Computed values

HSE06@PBE gives Al$_{2}$PAs (P3m1, no. 156) (uniaxial [0001] strain of -0.8%) a computed minimum direct band gap of 2.657 eV.

WC gives BiSbSTe2 (R3m) a computed minimum direct band gap of 0.475 eV.